Crystal & Symmetry & System & Method & Result \\
\hline
Ruddlesden-Popper SnSr2O4 & I4/mmm & under biaxial strain of +2% in the (100) plane & rigid-ion Morse (force field) & energy relative to the unstrained cell 8.389 meV/atom; mean in-plane stress, positive in tension 4.288 GPa \\
Hf3C2N & C2/m & under biaxial strain of +1.5% in the (010) plane & PET-OMAD-S (machine-learned potential) & energy relative to the unstrained cell 8.308 meV/atom; mean in-plane stress, positive in tension 7.330 GPa \\
zinc-blende ZnSe & F-43m & -1.5% biaxial strain in the (001) plane & MACE-MPA-0 (machine-learned potential) & energy relative to the unstrained cell 2.380 meV/atom; mean in-plane stress, positive in tension -1.083 GPa \\
InAlO3 & R32 & +1% biaxial strain in the (0001) plane & DFT-PBEsol & energy relative to the unstrained cell 2.714 meV/atom; mean in-plane stress, positive in tension 4.205 GPa \\
Ta2O5 & Cmmm & ε_[010] = -2%, uniaxial & DFT (LDA) & energy relative to the unstrained cell 4.942 meV/atom; uniaxial stress, positive in tension -5.947 GPa \\
RhO2 & - & nanosheet, both in-plane lattice constants changed by -2% & PET-OMat-S (machine-learned potential) & energy relative to the unstrained cell 9.509 meV/atom; mean in-plane stress, positive in tension -2.811 N/m \\
alpha-quartz SiO2 & - & under biaxial strain of -2.4% in the (0001) plane & DFT-PBEsol & energy relative to the unstrained cell 4.678 meV/atom; mean in-plane stress, positive in tension -2.070 GPa \\
WGeSiO6 & P2 & ε_[001] = -1.5%, uniaxial & MACE-MPA-0 (machine-learned potential) & energy relative to the unstrained cell 0.313 meV/atom; uniaxial stress, positive in tension -0.377 GPa \\
anti-Ruddlesden-Popper Ca4Sb2O & - & +1.6% equibiaxial strain in (001), other strain components zero & CHGNet 0.3.0 (machine-learned potential) & energy relative to the unstrained cell 3.145 meV/atom; mean in-plane stress, positive in tension 1.395 GPa \\
MnLiF3 & R-3 & under biaxial strain of -1.5% in the (11-20) plane & PET-OMat-S (machine-learned potential) & energy relative to the unstrained cell 1.409 meV/atom; mean in-plane stress, positive in tension -1.324 GPa \\
Bi5AsSe3Te3 & P3m1 & +3% equibiaxial strain in (0001), other strain components zero & SevenNet-0+D3(BJ) (machine-learned potential) & energy relative to the unstrained cell 16.02 meV/atom; mean in-plane stress, positive in tension 2.629 GPa \\
CdHgPBr & Pmm2 & +0.5% uniaxial strain along [010] & DFT-PBEsol & energy relative to the unstrained cell 0.181 meV/atom; uniaxial stress, positive in tension 0.432 GPa \\
ordered Cd0.25Zn0.75O & Cm & under biaxial strain of +1.2% in the (001) plane & PET-OMat-S (machine-learned potential) & energy relative to the unstrained cell 1.796 meV/atom; mean in-plane stress, positive in tension 1.754 GPa \\
PbHfBa2O6 & P4/mmm & +3% equibiaxial strain in (001), other strain components zero & PET-MAD-S 1.6+D3(BJ) (machine-learned potential) & energy relative to the unstrained cell 27.65 meV/atom; mean in-plane stress, positive in tension 9.042 GPa \\
Cs3BrI2 & I4/mmm & under biaxial strain of -1.5% in the (001) plane & DFT (r2SCAN) & energy relative to the unstrained cell 2.280 meV/atom; mean in-plane stress, positive in tension -0.453 GPa \\
ordered BaZr0.5Ti0.5O3 & P4mm & under biaxial strain of +1.5% in the (001) plane & PET-MAD-S 1.6 (machine-learned potential) & energy relative to the unstrained cell 6.062 meV/atom; mean in-plane stress, positive in tension 4.554 GPa \\